First-principles data

Within DD-PBE0 on HSE06 geometries, a vacancy–Ga defect pair (V_Al–Ga_Al) in wurtzite AlN (P6₃mc) (charge -2, spin 1/2, about Cs symmetry, nucleus: Al with 4 N at 1.86 to 1.90 Å, 1.86 Å from the atom with the most spin, mean of 2 alike) (remark: the isotropic part lacks core polarization) is found to have a ²⁷Al isotropic hyperfine coupling constant of -28.9 MHz and a ²⁷Al anisotropic hyperfine constant b (A∥ = a + 2b) of 1.29 MHz.
A Cu–N defect pair (Cuᵢ–N_O) in α-Al₂O₃ (charge +2, spin 1, about C1 symmetry, nucleus: Al with 5 O at 1.81 to 2.03 Å, 1 N at 1.95 Å and 1 Cu at 2.26 Å, 2.26 Å from the atom with the most spin) was studied in PBEsol on HSE06 geometries (remark: the isotropic part lacks core polarization), where its ²⁷Al isotropic hyperfine coupling constant equals -4.63 MHz and its ²⁷Al anisotropic hyperfine constant b (A∥ = a + 2b) equals 0.85 MHz.